Simulation summary

At the B2GP-PLYP-D3(BJ)//ωB97X-D3(BJ) level, gaseous H2 (name: hydrogen) shows a vertical ionization energy of 16.29 eV and an adiabatic ionization energy of 15.23 eV.